Simulation summary

PBE predicts that the lanthanum yttrium aluminum oxide La3YAl4O12 (space group #229) (remark: doubtful: it includes the strain energy of another functional's geometry) has an energy of mixing from LaAlO3 and YAlO3 in the Pm-3m structure of 3.161 meV/atom. PET-OMat-S (machine-learned potential) gives Ir4Ni2Pd2Ge3Si5 (space group #6) a shear modulus (Hill average) of 67.99 GPa, a Young's modulus (Hill average) of 179.5 GPa, a highest zone-centre vibration of the computed cell of 390.1 cm⁻¹ and an energy of mixing from Ir4Ni4Ge3Si5 and Ir4Pd4Ge3Si5 in the Pm structure of 6.912 meV/atom. HSE06 gives a (110) slab of yttrium scandium indium nitride YScInN3 (space group #107) (9.5 Å thick film) a theoretical band gap of 1.60 eV. PBEsol predicts that intermetallic LiNiAl2 (110) (space group #225) (4.2 Å thick film) has a density of states within about 0.2 eV of the Fermi level of 0.376 states/eV per atom.